1. Tb7RuI12 [R-3]: hybrid DFT (HSE06) (remark: 4f levels left out) calculated least direct gap 0.24 eV
2. rhombohedral Ca4Ga3 [R-3m]: DFT (r2SCAN) reflectance (450 nm) 61 %, reflectance (550 nm) 61 %, reflectance (633 nm) 62 %, reflectance (650 nm) 62 %
3. hexagonal RbLa2C6O6N6Cl [P6_3/m]: r2SCAN shifted to the HSE06 gap refractive index at long wavelengths 1.83, electronic permittivity 3.35, refractive index at 589 nm 1.86, birefringence at long wavelengths 0.249, birefringence at 589 nm 0.269, Abbe number 37
4. rhombohedral Gd6OsO12 [R-3]: DFT (r2SCAN) field gradient Vzz (Gd) -26.5 ×10²¹ V/m², field gradient's asymmetry (Gd) 0.52, quadrupole coupling size (Gd) 815 MHz, highest NQR line (Gd) 425 MHz
5. monoclinic Na5Fe3F14 [P2_1/c]: r2SCAN+U bulk modulus 43 GPa
6. Ca2Ag3ZnAl4 [P-4m2]: DFT (r2SCAN) (remark: metallic, and in good metals electrons carry most of the heat) bulk over shear modulus 2.75, longitudinal sound speed 4.65 km/s, transverse sound speed 2.30 km/s, mean sound speed 2.58 km/s, Debye temperature 282 K, minimum lattice thermal conductivity 0.69 W/(m K)
7. LiTl2MnBr5 [Cmc21]: r2SCAN+U+rVV10 band centre from the valence band top (filled shells, Br 4p) -2.20 eV
8. tetragonal RuPt3 [P4/nmm]: DFT (r2SCAN) shear modulus 90.9 GPa, Young's modulus 247 GPa, Poisson ratio 0.36, density 19.2 g/cm³, hydrostatic bulk modulus 286 GPa, universal anisotropy index 0.60
9. triclinic NdFeGe2 [P-1]: DFT (r2SCAN) field gradient Vzz (Fe) 3.21 ×10²¹ V/m², field gradient's asymmetry (Fe) 0.68
10. orthorhombic Fe2Pt3Al [Cmmm]: DFT (r2SCAN) log moment slope with log volume 0.31, hydrostatic bulk modulus 213 GPa
11. tetragonal Ba2RhInN [P4/mmm]: r2SCAN+rVV10 field gradient Vzz (Ba) -17.4 ×10²¹ V/m², field gradient's asymmetry (Ba) 0.31, quadrupole coupling size (Ba) 99.2 MHz, highest NQR line (Ba) 50.4 MHz, field gradient Vzz (Rh) -14.8 ×10²¹ V/m², field gradient's asymmetry (Rh) 0.00
12. trigonal Rb3Hg2MnCl9 [P-3m1]: r2SCAN+U+rVV10 mean Bader charge (Rb) 0.89 e, mean Bader charge (Hg) 0.97 e, mean Bader charge (Mn) 1.47 e, mean Bader charge (Cl) -0.68 e